[PBEsol] MgTaGe, thin (001)-oriented layer, slab thickness of about 14 Å, indexed in the ordered cell, Mg atoms nearest the surface replaced with In: average nearest-neighbor distance = 2.754 Å, thickness d from the bottommost to the topmost atom = 11.72 Å, d_NN between a substituted site and the rest of the film = 2.818 Å